## Ca$_3$AuIn$_3$Ge$_2$ (space group P31m, no. 157), neutral B interstitial defect, 27 atoms/cell
hybrid DFT (HSE06) results
density of states within about 0.4 eV of the Fermi level: 0.236 states/eV per atom

## Ta$_3$W (space group R$\bar{3}$m, no. 166)
DFT (r2SCAN) results
density of states within about 0.4 eV of the Fermi level: 1.049 states/eV per atom

## Ta$_3$Ru (space group Pm$\bar{3}$n, no. 223), neutral Ta monovacancy, 32 atoms/cell
hybrid DFT (HSE06) results
density of states within about 0.4 eV of the Fermi level: 0.530 states/eV per atom

## V3MnO8 (space group C2), neutral O vacancy (site 1 of 4), 24-atom cell
BEEF-vdW results
remark: not the ground state
density of states within about 0.4 eV of the Fermi level: 0.347 states/eV per atom
spin polarisation near the Fermi level: 29.76 %
net spin moment of the cell: 12 μB
largest spin moment on one atom: 4.185 μB

## Y$_2$TaPd$_9$ (space group P4/mmm, no. 123), neutral antisite Y on the Pd sublattice (site 4 of 4), 24 atoms/cell
r²SCAN+rVV10+SOC results
density of states within about 0.4 eV of the Fermi level: 0.385 states/eV per atom

## InBi (space group I4/m, no. 87), neutral Bi monovacancy, 24 atoms/cell
DFT (r2SCAN) results
density of states within about 0.4 eV of the Fermi level: 0.490 states/eV per atom

## LaCrFeP2 (space group I-4m2), Ni substituting for Fe, 1 in 5
r²SCAN+rVV10 results
density of states within about 0.4 eV of the Fermi level: 0.491 states/eV per atom
spin polarisation near the Fermi level: -7.02 %
net spin moment of the cell: 16.96 μB
largest spin moment on one atom: 2.009 μB

## MgScZnIn (space group F$\bar{4}$3m, no. 216), Li on the Mg site, 1-in-8 replacement
HISS results
density of states within about 0.4 eV of the Fermi level: 0.268 states/eV per atom